harmonic transition-state theory on rev-vdW-DF2 run on RuHF4(ads) → RuF4(ads) + H(ads) on RuAl(110) with mixed Al/Ru termination (remark: this method missed its lab check on barriers) finished: log10 of the rate constant of the forward reaction in s⁻¹ at 200 °C = 12.3, log10 of the rate constant of the forward reaction in s⁻¹ at 300 °C = 12.6, log10 of the rate constant of the forward reaction in s⁻¹ at 400 °C = 12.8, log10 of the reverse rate coefficient in s⁻¹ per surface site at 300 °C, for unit coverages of the reacting species = 6.1
harmonic transition-state theory on r2SCAN+rVV10//rev-vdW-DF2 run on the reaction SiIOCH3* → SiOCH3* + I* on Si-terminated HfSi(210) (axes b < c < a) (remark: the same calculation in rev-vdW-DF2 missed its lab check on barriers) finished: log10 of the rate constant of the forward reaction in s⁻¹ at 200 °C = 11.3, log10 of the rate constant of the forward reaction in s⁻¹ at 300 °C = 11.6, log10 of the rate constant of the forward reaction in s⁻¹ at 400 °C = 11.8, log10 of the reverse rate coefficient in s⁻¹ per surface site at 300 °C, for unit coverages of the reacting species = 11.5
harmonic transition-state theory on optB88-vdW//rev-vdW-DF2 run on dissociation of adsorbed CH3CH2O into adsorbed CH3CHO and H on Pt(111) (remark: the same calculation in rev-vdW-DF2 missed its lab check on barriers) finished: log10 of the rate constant of the forward reaction in s⁻¹ at 200 °C = 12.4, log10 of the rate constant of the forward reaction in s⁻¹ at 300 °C = 12.5, log10 of the rate constant of the forward reaction in s⁻¹ at 400 °C = 12.6, log10 of the reverse rate coefficient in s⁻¹ per surface site at 300 °C, for unit coverages of the reacting species = 8.9
harmonic transition-state theory on RPBE//rev-vdW-DF2 run on elementary step SiHOC(CF3)(CHC(CF3)(O))* → SiOC(CF3)(CHC(CF3)(O))* + H* over the Rh(100) slab (remark: further bonds break past the saddle) finished: log10 of the rate constant of the forward reaction in s⁻¹ at 200 °C = 8.9, log10 of the rate constant of the forward reaction in s⁻¹ at 300 °C = 9.7, log10 of the rate constant of the forward reaction in s⁻¹ at 400 °C = 10.2, log10 of the reverse rate coefficient in s⁻¹ per surface site at 300 °C, for unit coverages of the reacting species = 4.4
harmonic transition-state theory on rev-vdW-DF2 run on reaction CH3OH* + O* → CH3O* + OH* on Mo(110) precovered with 6.2 O per nm², 1.12 nm² cell (remark: this method missed its lab check on clean surfaces' barriers) finished: common logarithm of the rate constant of the forward reaction in s⁻¹ per site, at 200 °C and unit coverages = 10.1, common logarithm of the rate constant of the forward reaction in s⁻¹ per site, at 300 °C and unit coverages = 10.6, common logarithm of the rate constant of the forward reaction in s⁻¹ per site, at 400 °C and unit coverages = 11.0, log10 of the reverse rate coefficient in s⁻¹ per surface site at 300 °C, for unit coverages of the reacting species = 6.3
harmonic transition-state theory on RPBE//rev-vdW-DF2 run on reaction RuCp2* → Ru(cyclo[CCHCHCHCH])(Cp)* + H* on Ru(10-15) precovered with 8.9 NH per nm², 1.69 nm² cell (remark: may be too fast, as any rise to the separated fragments isn't counted; the reactant is unbound in this method, so this means little) finished: log10 of the rate constant of the forward reaction in s⁻¹ at 200 °C = 4.1, log10 of the rate constant of the forward reaction in s⁻¹ at 300 °C = 5.6, log10 of the rate constant of the forward reaction in s⁻¹ at 400 °C = 6.6
harmonic transition-state theory on optB88-vdW//rev-vdW-DF2 run on the reaction Ir(Cp)* → Ir* + (Cp)* on Ir(111) precovered with 3.9 N per nm², 1.03 nm² cell (remark: the same calculation in rev-vdW-DF2 missed its lab check on clean surfaces' barriers; DFT didn't follow the whole path) finished: log10 of the rate constant of the forward reaction in s⁻¹ at 200 °C = -5.6, log10 of the rate constant of the forward reaction in s⁻¹ at 300 °C = -2.6, log10 of the rate constant of the forward reaction in s⁻¹ at 400 °C = -0.5, log10 of the reverse rate coefficient in s⁻¹ per surface site at 300 °C, for unit coverages of the reacting species = 9.3
harmonic transition-state theory on RPBE//rev-vdW-DF2 run on the reaction WOF4* + Si* → WOF3* + SiF* on Si-terminated tetragonal WSi2(112) precovered with 12.9 O per nm², 1.24 nm² cell (remark: the surface itself rearranges; it may split as it lands; the layer rearranges into a higher form than its reference, and a lower one may exist; the barrier may be too high, as the path starts above the reactants' lowest state; may include a further rebuilding of the surface) finished: common logarithm of the rate constant of the forward reaction in s⁻¹ per site, at 200 °C and unit coverages = -15.6, common logarithm of the rate constant of the forward reaction in s⁻¹ per site, at 300 °C and unit coverages = -10.6, common logarithm of the rate constant of the forward reaction in s⁻¹ per site, at 400 °C and unit coverages = -7.1
harmonic transition-state theory on optB88-vdW//rev-vdW-DF2 run on surface reaction SiHCl3(a) → SiCl3(a) + H(a) on the Si termination of Mo3Si(110) in the presence of 8.9 preadsorbed Si atoms per nm², 1.35 nm² cell (remark: the same calculation in rev-vdW-DF2 missed its lab check on clean surfaces' barriers; may be too fast, as any rise to the separated fragments isn't counted) finished: log10 of the rate constant of the forward reaction in s⁻¹ at 200 °C = 6.9, log10 of the rate constant of the forward reaction in s⁻¹ at 300 °C = 7.8, log10 of the rate constant of the forward reaction in s⁻¹ at 400 °C = 8.4, log10 of the reactive sticking coefficient at 300 °C = -3.3
harmonic transition-state theory on optB88-vdW//rev-vdW-DF2 run on the reaction AlH2(iPr-amd)* → AlH(iPr-amd)* + H* on Al/Cu-terminated θ-CuAl2(101), iPr-amd: N,N'-diisopropylacetamidinate (remark: the same calculation in rev-vdW-DF2 missed its lab check on barriers) finished: log10 of the rate constant of the forward reaction in s⁻¹ at 200 °C = 11.5, log10 of the rate constant of the forward reaction in s⁻¹ at 300 °C = 11.8, log10 of the rate constant of the forward reaction in s⁻¹ at 400 °C = 12.1, log10 of the reverse rate coefficient in s⁻¹ per surface site at 300 °C, for unit coverages of the reacting species = 8.1, log10 of the reactive sticking coefficient at 300 °C = 0.0
harmonic transition-state theory on r2SCAN+rVV10//rev-vdW-DF2 run on the reaction Al(CH3)2* + NiCl2* → Al(CH3)2Cl* + NiCl* on Ni(111) (remark: the same calculation in rev-vdW-DF2 missed its lab check on barriers; only an estimate, as no saddle converged) finished: common logarithm of the rate constant of the forward reaction in s⁻¹ per site, at 200 °C and unit coverages = 9.2, common logarithm of the rate constant of the forward reaction in s⁻¹ per site, at 300 °C and unit coverages = 9.8, common logarithm of the rate constant of the forward reaction in s⁻¹ per site, at 400 °C and unit coverages = 10.1
harmonic transition-state theory on rev-vdW-DF2 run on reaction SiH3CH3* → SiH2CH3* + H* on Si-terminated MnP-type RhSi(011) (axes b < a < c) precovered with 8.8 CH3 per nm², 1.58 nm² cell (remark: this method missed its lab check on clean surfaces' barriers; the layer rearranges into a lower form than its reference; the layer has a lower arrangement that the search missed; the barrier may be too high, as the path starts above the reactants' lowest state; counts from the reactant's rearranged layer; the top may be too high, as its layer is in a higher form than the reactant's; the search may have missed a lower arrangement of the layer) finished: log10 of the rate constant of the forward reaction in s⁻¹ at 200 °C = -3.1, log10 of the rate constant of the forward reaction in s⁻¹ at 300 °C = -0.8, log10 of the rate constant of the forward reaction in s⁻¹ at 400 °C = 0.7